First-principles data

r²SCAN run on Cu3AgNb4O12 (P1) finished: enthalpy of mixing ΔH_mix from the P21/c end members CuNbO3 and AgNbO3 = 18.41 meV/atom